Calculated properties

## BeAl2C2 (space group R3m), carriers: electrons
PBEsol, with HSE06's band energies results
acoustic phonon contribution to electron resistivity (to the nearest 5%): 15 %
DOS effective mass m*d of electrons with HSE06 band energies: 0.64 m_e